{"compound": "Si: the Si(001) surface with 1 N and 3 O added, structure fca786", "method": "PBEsol", "E_rel (start = 0) [eV]": -4.55}
{"compound": "HfO2: polar orthorhombic HfO2 with 1 Al and 3 H added, and 1 Hf removed, structure 91989b", "method": "PBEsol", "E_rel (start = 0) [eV]": -0.89}